Computed values

r²SCAN predicts that grain boundary diffusion of Mg in bcc Mo along the Σ3(112)[1-10] symmetric tilt boundary (remark: this method missed its lab check) has an energy of the substitutional Mg above the most stable state of Mg there of 0.00 eV and an energy of the pair of substitutional Mg and a vacancy on Mo sites above the most stable state of Mg there of 2.47 eV. RPBE predicts that Mg diffusion along the Σ17 (410)[001] symmetric tilt grain boundary in fcc Cu (remark: the same calculation in r2SCAN missed its lab check) has an energy of the substitutional Mg above the most stable state of Mg there of 0.00 eV, an energy of the pair of substitutional Mg and a vacancy on Cu sites above the most stable state of Mg there of 0.37 eV and an energy of the Mg interstitial or interstitialcy above the most stable state of Mg there of 0.31 eV. RPBE predicts that Mg diffusion along the Σ11 (113)[1-10] symmetric tilt grain boundary in fcc Rh (remark: the same calculation in r2SCAN missed its lab check) has an energy of the substitutional Mg above the most stable state of Mg there of 0.00 eV and an energy of the pair of substitutional Mg and a vacancy on Rh sites above the most stable state of Mg there of 1.01 eV. RPBE predicts that Mg diffusion along the coincidence interface of Mo(110) with Ti-terminated TiN(111) (lattices matched 14:13 by surface cells, in-plane rotation 0.8°, TiN lattice strained to fit by 0.2% and -2.7%) (remark: the same calculation in r2SCAN missed its lab check; an idealized interface) has an energy of the substitutional Mg above the most stable state of Mg there of 0.00 eV, an energy of the pair of substitutional Mg and a vacancy on Mo sites above the most stable state of Mg there of 2.23 eV and an energy of the Mg interstitial or interstitialcy above the most stable state of Mg there of 4.53 eV. r²SCAN gives diffusive transport of magnesium in the bulk of ruthenium (remark: this method missed its lab check) an energy of the substitutional Mg above the most stable state of Mg there of 0.00 eV and an energy of the pair of substitutional Mg and a vacancy on Ru sites above the most stable state of Mg there of 2.55 eV. RPBE+D4 predicts that Mg diffusion along the coincidence interface of Cu(111) with two sheets of graphene (cell matching 12:13, misorientation 16.1°, strain on graphene -1.5%/-1.5%) (remark: the same calculation in r2SCAN missed its lab check; an idealized interface; its electronic state is unsure; its dispersion energy is unsure) has an energy of the substitutional Mg above the most stable state of Mg there of 0.00 eV, an energy of the pair of substitutional Mg and a vacancy on Cu sites above the most stable state of Mg there of 1.01 eV and an energy of the Mg interstitial or interstitialcy above the most stable state of Mg there of 1.41 eV.